When F on C's site next to a vacancy of C in 4H-SiC [P63mc] (4H polytype, charge 0, spin 1/2, on the quasi-cubic site of C and the quasi-cubic site of C, about C1 symmetry, nucleus: Si with 3 C at 1.88 to 1.96 Å and 1 Si at 2.43 Å, 2.96 Å from the atom with the most spin) is calculated with PBEsol on HSE06 geometries, the spin density integrated over the atom's Voronoi cell is 0.036 electrons. When the hydrogen–phosphorus complex (H_i–P_Si) in beta-Si3N4 (charge +1, spin 1/2, about C1 symmetry, nucleus: P with 4 N at 1.65 to 1.66 Å, part of the defect, 3.11 Å from the atom with the most spin) is calculated with HSE06 hybrid DFT (remark: this charge is never the stable one), the spin density integrated over the atom's Voronoi cell is 0.001 electrons, the N_p↑ − N_p↓ in the atom's PAW sphere is 0.001 electrons and the d-projected spin magnetization within the atom's PAW sphere is 0.001 electrons. We ran r2SCAN on HSE06 geometries on Zr on Si's site in alpha-quartz SiO2 [P3221] (charge -1, spin 1/2, about C2 symmetry, nucleus: Si with 4 O at 1.58 to 1.63 Å, 3.21 Å from the atom with the most spin, mean of 2 alike) (remark: a lower, rearranged state exists) and found that its spin density integrated over the atom's Voronoi cell is 0.007 electrons. When interstitial Tc in diamond cubic Si [Fd-3m] (charge -1, spin 1, about Td symmetry, nucleus: Si with 4 Si at 2.31 to 2.38 Å and 1 Tc at 2.46 Å, 2.46 Å from the atom with the most spin, mean of 4 alike) is calculated with r2SCAN on HSE06 geometries (remark: sensitive to the k-mesh), the spin density integrated over the atom's Voronoi cell is 0.149 electrons.